crystal & space group & case & method & result \\
\hline
orthorhombic Ag3MgCa3 & Cmcm & spin-orbit: if heavy & r2SCAN & phonon-limited resistivity at 300 K along the best direction in r2SCAN, with any correction for spin-orbit coupling 11.94 μΩ cm; ratio of the highest to the lowest resistivity by direction in r2SCAN, with any correction for spin-orbit coupling 2.36; phonon-limited resistivity at 77 K by Ziman's formula in r2SCAN, with any correction for spin-orbit coupling 3.05 μΩ cm; rise of the phonon-limited resistivity with temperature at 300 K in r2SCAN, with any correction for spin-orbit coupling 0.350 % per K; Drude lifetime of the electrons at 300 K in r2SCAN, with any correction for spin-orbit coupling 16.4 fs; plasma energy in r2SCAN, with any correction for spin-orbit coupling 4.35 eV \\
cubic TiScN2 & Fd-3m & spin-orbit: if heavy & r2SCAN & phonon-limited resistivity at 300 K along the best direction in r2SCAN, with any correction for spin-orbit coupling 18.44 μΩ cm; ratio of the highest to the lowest resistivity by direction in r2SCAN, with any correction for spin-orbit coupling 1.00; phonon-limited resistivity at 77 K by Ziman's formula in r2SCAN, with any correction for spin-orbit coupling 0.89 μΩ cm; rise of the phonon-limited resistivity with temperature at 300 K 0.490 % per K; Drude lifetime of the electrons at 300 K in r2SCAN, with any correction for spin-orbit coupling 10.7 fs; plasma energy in r2SCAN, with any correction for spin-orbit coupling 4.99 eV \\
cubic Zn13Ba & Fm-3c & - & r2SCAN & phonon-limited resistivity at 300 K along the best direction in r2SCAN, with any correction for spin-orbit coupling 20.43 μΩ cm \\
tetragonal Zn3CuPd5 & I4mm & spin-orbit: if heavy & r2SCAN & phonon-limited resistivity at 300 K along the best direction in r2SCAN, with any correction for spin-orbit coupling 3.58 μΩ cm; ratio of the highest to the lowest resistivity by direction in r2SCAN, with any correction for spin-orbit coupling 1.14; phonon-limited resistivity at 77 K by Ziman's formula in r2SCAN, with any correction for spin-orbit coupling 0.66 μΩ cm; rise of the phonon-limited resistivity with temperature at 300 K in r2SCAN, with any correction for spin-orbit coupling 0.354 % per K; Drude lifetime of the electrons at 300 K 36.3 fs; plasma energy in r2SCAN 6.01 eV \\
Mg4RhCu & P6222 & spin-orbit: if heavy & r2SCAN & phonon-limited resistivity at 300 K along the best direction in r2SCAN, with any correction for spin-orbit coupling 13.35 μΩ cm; ratio of the highest to the lowest resistivity by direction in r2SCAN, with any correction for spin-orbit coupling 2.11; phonon-limited resistivity at 77 K by Ziman's formula in r2SCAN, with any correction for spin-orbit coupling 3.14 μΩ cm; rise of the phonon-limited resistivity with temperature at 300 K in r2SCAN, with any correction for spin-orbit coupling 0.366 % per K; Drude lifetime of the electrons at 300 K in r2SCAN, with any correction for spin-orbit coupling 13.5 fs; plasma energy in r2SCAN, with any correction for spin-orbit coupling 4.19 eV \\
orthorhombic Ni5LaGe2 & Immm & - & r2SCAN & phonon-limited resistivity at 300 K along the best direction in r2SCAN, with any correction for spin-orbit coupling 34.90 μΩ cm \\
tetragonal PrNa3N & P4/nmm & spin-orbit: if heavy & r2SCAN & phonon-limited resistivity at 300 K along the best direction in r2SCAN, with any correction for spin-orbit coupling 5.67 μΩ cm; ratio of the highest to the lowest resistivity by direction in r2SCAN, with any correction for spin-orbit coupling 62.71; phonon-limited resistivity at 77 K by Ziman's formula in r2SCAN, with any correction for spin-orbit coupling 1.36 μΩ cm; rise of the phonon-limited resistivity with temperature at 300 K in r2SCAN, with any correction for spin-orbit coupling 0.368 % per K; Drude lifetime of the electrons at 300 K 34.6 fs; plasma energy in r2SCAN 4.09 eV \\
tetragonal In2Zr4N & I4_1/amd & - & r2SCAN & phonon-limited resistivity at 300 K along the best direction in r2SCAN, with any correction for spin-orbit coupling 112.85 μΩ cm \\